Crystal, Case, Method, Remark, E_mix (reference: Sb₄Se₃Te₃ and Sb₄Se₃S₃ sheets of the same type) [meV atom⁻¹]
ordered Sb₂Se₁.₅Te₀.₂₅S₁.₂₅, isolated sheet, PBE, doubtful: it includes the strain energy of another functional's geometry, 6.072